With rev-vdW-DF2, we obtain for B2PSb (space group R3m) a lowest optical phonon at the zone centre (negative if imaginary) of 149.9 cm⁻¹.